Simulation summary

With rVV10, we obtain for NiNbTe (space group P3m1) a cell volume per atom of 19 Å^3/atom.

Calculations on cubic lithium bismuthide with DFT-LDA yield a cell volume per atom of 18 Å^3/atom.

With GGA-PBEsol, we obtain for CdHg2ZnS4 (space group Cm) a lowest optical-branch frequency at the BZ center (negative for an imaginary mode) of 23.94 1/cm.

Calculations on Co2HfSi2 (space group I4/mmm) (+0.75% biaxial strain in the (100) plane) with TM yield an electronic DOS in a window of about ±0.2 eV centered on the Fermi energy of 0.443 states/eV per atom, an E(ε) − E(0) of 1.625 meV per atom and a mean in-plane normal stress in the tension-positive convention of 2.755 GPa.

Calculations on KTlPb2Br6 (space group R3) with HSE yield a computed band gap of 3.2 eV.

Calculations on MgTiAuPd (space group F-43m) with TM yield a heat of formation of -0.5 eV per atom.

With HSE, we obtain for Fe3InSn2 (space group P6/mmm) (remark: not the ground state; doubtful) a cell volume per atom of 19 Å^3/atom.

With HSE, we obtain for AuZn2AlTe4 (space group I-42m) (remark: without LO-TO splitting) a highest phonon wavenumber at q = 0 (without LO–TO splitting) of 314 1/cm.

Calculations on Ag4Zr2Se3S3 (space group Cm) with vdW-DF-cx yield a computed minimum direct band gap of 0.737 eV.

Calculations on Cs2CdSnI6 (space group Fm-3m) with GGA-PBEsol yield a C44 of 6.26 GPa, a Voigt-Reuss-Hill Poisson ratio ν_VRH of 0.315, a speed of sound (longitudinal, polycrystalline) of 2.585 km/s, a polycrystalline shear wave velocity of 1.345 km/s and a Debye temperature derived from elastic moduli of 127.4 K.

Calculations on LaAlBr6 (space group Fm-3m) with r²SCAN yield a lowest optical-branch frequency at the BZ center (negative for an imaginary mode) of -33.37 1/cm.

With HSE, we obtain for Sn7Ge3PbSi (space group P3m1) (at 3 GPa) a cell volume per atom of 29 Å^3/atom.

With HISS+SOC, we obtain for SrCaPt2Mg (space group Imm2) (with the lattice vectors of SrCaPt2Ga) a computed band gap of 0.0 eV.

Calculations on TaNbMoNi (space group F-43m) (with the lattice vectors of TaNbMoRh) with r²SCAN yield a net spin moment of 0.3 μB per atom.

Calculations on CaPdAuZn (space group R3m) with GGA-PBEsol yield a direction-averaged ρλ of 12.37 10⁻¹⁶ Ω m², a ρ0λ within the basal plane of 10.43 10⁻¹⁶ Ω m², a Voigt-Reuss-Hill Poisson ratio ν_VRH of 0.297, a speed of sound (longitudinal, polycrystalline) of 3.362 km/s, a polycrystalline shear wave velocity of 1.807 km/s and a Debye temperature derived from elastic moduli of 221.5 K.

Calculations on Ga2Te4S (space group C2/m) with SevenNet-0+D3(BJ) (machine-learned potential) (remark: doubtful: the cell and its end members may not have kept one structure) yield a mixing energy relative to Ga2Te5 and Ga2S5 in the C2/m structure of 108.7 meV per atom.

With DFT-LDA, we obtain for Mg2CdZnO4 (space group R-3m) (+2% uniaxial strain along [0001]) a computed minimum direct band gap of 1.666 eV.

Calculations on NaIrSe2 (space group P-3m1) with r²SCAN yield a computed minimum direct band gap of 1.261 eV.

Calculations on Ca2MgO3 (space group Immm) with GGA-PBEsol yield a heat of formation of -2.9 eV per atom.

Calculations on Zr3SSe5 (space group P3m1) (+2% (0001) biaxial strain) with GFN1-xTB (tight binding) (remark: doubtful: it relaxed to a cell whose proportions differ from the given one's by over 8%) yield an E(ε) − E(0) of 5.627 meV per atom and a mean in-plane normal stress in the tension-positive convention of 1.814 GPa.

With GGA-PBEsol, we obtain for BaPdZn2 (space group R-3m) (+2.4% biaxial strain in the (0001) plane) a lowest optical-branch frequency at the BZ center (negative for an imaginary mode) of 50.18 1/cm.

With r2SCAN+D3(BJ), we obtain for HgSbP (space group Cm) (+0.8% uniaxial strain along [010]) a longest Hg bond length in the first coordination shell of 3.724 Å and a ⟨ε⊥⟩ of -0.487 %.

With r²SCAN, we obtain for MnPt2Ni2 (space group C2/m) (remark: not the ground state) a mean bond length between the Mn site and its 12 nearest neighbours of 2.666 Å.

When ZrO2 (Fm-3m) is measured, the refractive index is 2.17 (cubic). With HSE06+BSE, we obtain for cubic zirconia an index of refraction at 589 nm (excitons included) of 2.419.

With r²SCAN, we obtain for Ca2CoO3 (space group P-3m1) (remark: doubtful: the run may have ended in a false, metastable or unconverged electronic or spin state) a lowest optical-branch frequency at the BZ center (negative for an imaginary mode) of 138.1 1/cm.

Calculations on Hf2GeTiO8 (space group Cmmm) with HSE yield a heat of formation of -3.0 eV per atom.

With DFT-LDA, we obtain for CsK2LaI6 (space group R3) a polycrystalline shear modulus in the Voigt-Reuss-Hill approximation of 2.57 GPa, a modulus of elasticity (Hill average) of 7.12 GPa, a C11 of 13.71 GPa, a C12 of 9.87 GPa, a C13 of 8.37 GPa and a C33 of 13.57 GPa.

Calculations on Ni4CuAgAl6 (space group C2/m) with PET-OMat-S (machine-learned potential) yield a polycrystalline shear modulus in the Voigt-Reuss-Hill approximation of 56.10 GPa, a modulus of elasticity (Hill average) of 148.6 GPa, a highest phonon frequency at q = 0 for the cell used in the calculation of 368.3 1/cm, a mixing energy relative to Ni2CuAl3 and Ni2AgAl3 in the Cmmm structure of 7.864 meV per atom, a Voigt-Reuss-Hill Poisson ratio ν_VRH of 0.325 and a speed of sound (longitudinal, polycrystalline) of 5.956 km/s.

Calculations on Pb5S2Se3 (space group I4/mmm) (+1.5% (001) biaxial strain) with AM05 yield an E(ε) − E(0) of 5.309 meV per atom and a mean in-plane normal stress in the tension-positive convention of 2.000 GPa.

With PBEsol+DMFT, we obtain for MnGaSi (space group I4/mmm) a max. long-lived d moment (PM state) of 0.297 μ_B, a max. instantaneous d moment of 1.816 μ_B and a mass enhancement m*/m of 1.305.

With RS-DDH, we obtain for CaMnF6 (space group R-3m) (with the lattice vectors of SrMnF6) a largest local magnetic moment (spin contribution) of 2.897 μ_B.

Calculations on TaMoN2 (space group Cmc2_1) with GGA-PBEsol yield a calculated density of 12.29 g/cm3, an average distance from each atom to its closest neighbor of 2.175 Å, a lattice parameter a of 5.681 Å, a lattice parameter b of 5.776 Å, a lattice parameter c of 5.020 Å and a mean bond length between the Mo site and its 6 nearest neighbours of 2.197 Å.